## monoclinic Pd$_5$B$_2$ (space group C2/c, monoclinic), (1 0 0) slab
r²SCAN results
WF: 4.5 eV